First-principles data

| compound | space group | case | functional | specific surface energy [J/m2] |
|---|---|---|---|---|
| orthorhombic SnSrS$_2$ | Pmn2$_1$, orthorhombic | (110) slab, 11.7 Å film | SevenNet-l3i5 (machine-learned potential) | 0.59 |